methyl-terminated OSG (SiCOH) with Me/Si = 1.0 (Si<sub>22</sub>C<sub>22</sub>O<sub>33</sub>H<sub>66</sub> cell), reaction Si-CH3 + H2O → Si-OH + CH4 of one molecule with one Si-CH3 bond, for one representative 1.84 Å Si–C bond, attacked Si coordinated by 3 O and 1 C, leaving C by 3 H and 1 Si, at 109°, 112° and 112° to the breaking bond by transition-state theory on r2SCAN+rVV10 (remark: not checked against measurements; the glass is a bond-switching model; no tunnelling or back reaction) => log10 of the prefactor in s⁻¹ (including the zero-point term, 25 °C) 14.5, log10 of the rate constant in s⁻¹ (once the molecule is beside the bond, 400 °C) -2.1, log10 of the rate per bond in s⁻¹ (in equilibrium with the gas at 1 bar, 400 °C) -7.9, log10 of the prefactor in s⁻¹ (including the zero-point term, 400 °C) 13.2, log10 of the rate constant in s⁻¹ (once the molecule is beside the bond, 900 °C) 4.1, log10 of the rate per bond in s⁻¹ (in equilibrium with the gas at 1 bar, 900 °C) -2.3
amorphous SiO2 with one OH group to six Si (modelled as Si36O75H6), reaction Si-OH + H2O → Si-OH + H2O of one molecule with one Si-OH bond, at one 1.61 Å bond picked as typical, with the attacked Si bonded to 4 O, and the leaving O to 1 H and 1 Si at an angle of 127° to the bond by transition-state theory on r2SCAN+rVV10 (remark: not checked against measurements; the glass is a bond-switching model; no tunnelling or back reaction) => log10 of the prefactor in s⁻¹ (including the zero-point term, 25 °C) 12.4, log10 of the rate constant in s⁻¹ (once the molecule is beside the bond, 400 °C) 0.5, log10 of the rate per bond in s⁻¹ (in equilibrium with the gas at 1 bar, 400 °C) -2.3, log10 of the prefactor in s⁻¹ (including the zero-point term, 400 °C) 11.7, log10 of the rate constant in s⁻¹ (once the molecule is beside the bond, 900 °C) 5.0, log10 of the rate per bond in s⁻¹ (in equilibrium with the gas at 1 bar, 900 °C) 0.9
amorphous C<sub>96</sub>H<sub>54</sub> (a-C:H, [H] = 36 at.%), reaction C=C + H2O → C(OH)-CH of one molecule with one C=C bond, at one 1.33 Å bond picked as typical, with the attacked C bonded to 3 C, and the double bond's other C to 3 C at angles of 108° and 125° to the bond by transition-state theory on r2SCAN+rVV10 (remark: not checked against measurements; the glass is a bond-switching model; the highest of 2 saddles; no tunnelling or back reaction) => log10 of the prefactor in s⁻¹ (including the zero-point term, 25 °C) 12.6, log10 of the rate constant in s⁻¹ (once the molecule is beside the bond, 400 °C) -8.2, log10 of the rate per bond in s⁻¹ (in equilibrium with the gas at 1 bar, 400 °C) -14.5, log10 of the prefactor in s⁻¹ (including the zero-point term, 400 °C) 12.2, log10 of the rate constant in s⁻¹ (once the molecule is beside the bond, 900 °C) 0.4, log10 of the rate per bond in s⁻¹ (in equilibrium with the gas at 1 bar, 900 °C) -6.0
hydrogenated amorphous silicon nitride (SiN:H) with 20% H (modelled as Si44N62H26), reaction Si-H + CH3OH → Si-OCH3 + H2 of one molecule with one Si-H bond, at one 1.49 Å bond picked for a low product, with the attacked Si bonded to 1 H and 3 N, and the leaving H to 1 Si by transition-state theory on r2SCAN+rVV10 (remark: not checked against measurements; the glass is a bond-switching model; no tunnelling or back reaction) => log10 of the prefactor in s⁻¹ (including the zero-point term, 900 °C) 12.1
amorphous hydrogenated silicon carbonitride (a-SiCN:H) containing 39 at.% hydrogen (Si<sub>36</sub>N<sub>22</sub>C<sub>28</sub>H<sub>54</sub> model), reaction Si-H + HCl → Si-Cl + H2 of one molecule with one Si-H bond, attack at Si bearing 1 H, 1 N and 2 C, leaving H attached to 1 Si, at one 1.49 Å bond selected for a low-energy TS by transition-state theory on r2SCAN+rVV10 (remark: not checked against measurements; the glass is a bond-switching model; no tunnelling or back reaction) => log10 of the prefactor in s⁻¹ (including the zero-point term, 900 °C) 12.8
Si<sub>27</sub>C<sub>18</sub>O<sub>45</sub>H<sub>54</sub> model of organosilicate glass (SiCOH) with a methyl-to-silicon ratio of 2:3, reaction Si-O + CH3OH → Si-OCH3 + H-O of one molecule with one Si-O bond, for one representative 1.62 Å Si–O bond, attacked Si coordinated by 3 O and 1 C, leaving O by 2 Si, Si–O–Si angle 150° by transition-state theory on r2SCAN+rVV10 (remark: not checked against measurements; the glass is a bond-switching model; no tunnelling or back reaction) => log10 of the prefactor in s⁻¹ (including the zero-point term, 900 °C) 11.4
a-SiBCN (8 at.% H, Si<sub>28</sub>B<sub>24</sub>N<sub>54</sub>C<sub>8</sub>H<sub>10</sub> supercell), reaction B-C + NH3 → B-NH2 + H-C of one molecule with one B-C bond, one representative bond, d(B–C) = 1.62 Å, attacked B bound to 2 N + 1 C, leaving C to 3 B + 1 Si, angles to the bond at C = 104°, 113°, 133° by transition-state theory on r2SCAN+rVV10 (remark: not checked against measurements; the glass is a bond-switching model; other bonds change too; includes the molecule's move from another atom, where it may react more easily; no tunnelling or back reaction) => log10 of the prefactor in s⁻¹ (including the zero-point term, 25 °C) 15.0, log10 of the prefactor in s⁻¹ (including the zero-point term, 400 °C) 13.7, log10 of the prefactor in s⁻¹ (including the zero-point term, 900 °C) 13.3
amorphous-phase InGaZnO<sub>4</sub>, reaction Ga-O + H2 → Ga-H + H-O of one molecule with one Ga-O bond, at one 1.84 Å bond selected for low product energy, attacked Ga coordinated by 4 O, leaving O by 2 Ga and 1 Zn, its other bonds at 89° and 96° to the breaking bond by transition-state theory on r2SCAN+rVV10 (remark: not checked against measurements; a learned potential made the glass; reducing the cations instead may be far more favourable; leaves out any barrier to the bond's final parting; no tunnelling or back reaction) => log10 of the prefactor in s⁻¹ (including the zero-point term, 25 °C) 14.6, log10 of the prefactor in s⁻¹ (including the zero-point term, 400 °C) 13.8, log10 of the prefactor in s⁻¹ (including the zero-point term, 900 °C) 13.5
a-SiOCN (11 at.% H, Si<sub>40</sub>O<sub>40</sub>N<sub>18</sub>C<sub>10</sub>H<sub>14</sub> supercell), reaction Si-N + HF → Si-F + H-N of one molecule with one Si-N bond, single site selected for low E<sub>TS</sub>, d(Si–N) = 1.73 Å, attacked Si bonded to 3 O + 1 N, leaving N to 1 H + 2 Si at θ = 116°, 116° from this bond by transition-state theory on r2SCAN+rVV10 (remark: not checked against measurements; the glass is a bond-switching model; the highest of 2 saddles; no tunnelling or back reaction) => log10 of the prefactor in s⁻¹ (including the zero-point term, 900 °C) 12.5
glassy phosphosilicate network of composition Si<sub>32</sub>P<sub>4</sub>O<sub>74</sub> with 0.125 P atoms per Si, reaction P-O + NH3 → P-NH2 + H-O of one molecule with one P-O bond, single reaction site picked for a low TS: breaking bond 1.59 Å, first shell of attacked P 4 O, first shell of leaving O 2 P, angle at leaving atom 132° by transition-state theory on r2SCAN+rVV10 (remark: not checked against measurements; the glass is a bond-switching model; the highest of 2 saddles; rough, as the saddle's unstable mode wasn't resolved; a higher saddle may lie on the way; no tunnelling or back reaction) => log10 of the prefactor in s⁻¹ (including the zero-point term, 25 °C) 11.1, log10 of the rate constant in s⁻¹ (once the molecule is beside the bond, 400 °C) 0.8, log10 of the rate per bond in s⁻¹ (in equilibrium with the gas at 1 bar, 400 °C) -4.2, log10 of the prefactor in s⁻¹ (including the zero-point term, 400 °C) 11.3, log10 of the rate constant in s⁻¹ (once the molecule is beside the bond, 900 °C) 5.3, log10 of the rate per bond in s⁻¹ (in equilibrium with the gas at 1 bar, 900 °C) -0.5
borosilicate glass with four B to 15 Si (modelled as Si30B8O72), reaction Si-O + HF → Si-F + H-O of one molecule with one Si-O bond, at one 1.63 Å bond picked for a low product, with the attacked Si bonded to 4 O, and the leaving O to 1 B and 1 Si at an angle of 137° to the bond by transition-state theory on r2SCAN+rVV10 (remark: not checked against measurements; the glass is a bond-switching model; no tunnelling or back reaction) => log10 of the prefactor in s⁻¹ (including the zero-point term, 25 °C) 13.7, log10 of the rate constant in s⁻¹ (once the molecule is beside the bond, 400 °C) 6.5, log10 of the rate per bond in s⁻¹ (in equilibrium with the gas at 1 bar, 400 °C) 1.5, log10 of the prefactor in s⁻¹ (including the zero-point term, 400 °C) 12.9, log10 of the rate constant in s⁻¹ (once the molecule is beside the bond, 900 °C) 9.0, log10 of the rate per bond in s⁻¹ (in equilibrium with the gas at 1 bar, 900 °C) 3.3
low-k organosilicate glass (SiCOH) with a 1:3 CH3:Si ratio (Si<sub>30</sub>C<sub>10</sub>O<sub>55</sub>H<sub>30</sub> supercell), reaction Si-O + NH3 → Si-NH2 + H-O of one molecule with one Si-O bond, attack at Si bearing 3 O and 1 C, leaving O attached to 2 Si with a bond angle of 151°, at one 1.63 Å bond selected for a low-energy product by transition-state theory on r2SCAN+rVV10 (remark: not checked against measurements; the glass is a bond-switching model; no tunnelling or back reaction) => log10 of the prefactor in s⁻¹ (including the zero-point term, 900 °C) 11.9
amorphous-phase Ta<sub>3</sub>N<sub>5</sub>, reaction Ta-N + H2O → Ta-OH + H-N of one molecule with one Ta-N bond, attack at the Ta of one TaN5 unit, on a typical 2.09 Å bond whose leaving N is shared by 4 Ta at 97°, 99° and 148° to it by transition-state theory on r2SCAN+rVV10 (remark: not checked against measurements; a learned potential made the glass; other bonds change too; the attacked bond doesn't fully break; no tunnelling or back reaction) => log10 of the prefactor in s⁻¹ (including the zero-point term, 25 °C) 14.7, log10 of the prefactor in s⁻¹ (including the zero-point term, 400 °C) 13.8, log10 of the prefactor in s⁻¹ (including the zero-point term, 900 °C) 13.6
compacted SiO<sub>2</sub> glass, reaction Si-O + H2O → Si-OH + H-O of one molecule with one Si-O bond, single reaction site picked for a low TS: breaking bond 1.62 Å, first shell of attacked Si 4 O, first shell of leaving O 2 Si, angle at leaving atom 138° by transition-state theory on r2SCAN+rVV10 (remark: not checked against measurements; the glass is a bond-switching model; no tunnelling or back reaction) => log10 of the prefactor in s⁻¹ (including the zero-point term, 900 °C) 13.7
hydrogen-free silicon oxycarbide glass with 9 atomic percent carbon (simulated as Si<sub>42</sub>C<sub>10</sub>O<sub>64</sub>), reaction Si-C + H2O → Si-OH + H-C of one molecule with one Si-C bond, reaction at Si having 2 Si–O and 2 Si–C bonds, cleaving a representative 1.89 Å bond to C that is 4-fold coordinated by Si at 84°, 103° and 112° to the cleaved bond by transition-state theory on r2SCAN+rVV10 (remark: not checked against measurements; the glass is a bond-switching model; no tunnelling or back reaction) => log10 of the prefactor in s⁻¹ (including the zero-point term, 25 °C) 14.3, log10 of the rate constant in s⁻¹ (once the molecule is beside the bond, 400 °C) -5.0, log10 of the rate per bond in s⁻¹ (in equilibrium with the gas at 1 bar, 400 °C) -13.6, log10 of the prefactor in s⁻¹ (including the zero-point term, 400 °C) 13.1, log10 of the rate constant in s⁻¹ (once the molecule is beside the bond, 900 °C) 2.3, log10 of the rate per bond in s⁻¹ (in equilibrium with the gas at 1 bar, 900 °C) -5.9
fluorinated silicate glass (SiOF) containing 7 at.% F (Si<sub>36</sub>F<sub>8</sub>O<sub>68</sub> cell), reaction Si-F + H2O → Si-OH + HF of one molecule with one Si-F bond, one 1.58 Å bond taken as typical, bond lengths at the attacked Si: 1.58 Å to F and 1.60, 1.61, 1.61 Å to O, outgoing F attached to 1 Si by transition-state theory on r2SCAN+rVV10 (remark: not checked against measurements; the glass is a bond-switching model; no tunnelling or back reaction) => log10 of the prefactor in s⁻¹ (including the zero-point term, 25 °C) 14.6, log10 of the rate constant in s⁻¹ (once the molecule is beside the bond, 400 °C) 6.5, log10 of the rate per bond in s⁻¹ (in equilibrium with the gas at 1 bar, 400 °C) -1.2, log10 of the prefactor in s⁻¹ (including the zero-point term, 400 °C) 13.5, log10 of the rate constant in s⁻¹ (once the molecule is beside the bond, 900 °C) 9.1, log10 of the rate per bond in s⁻¹ (in equilibrium with the gas at 1 bar, 900 °C) 1.7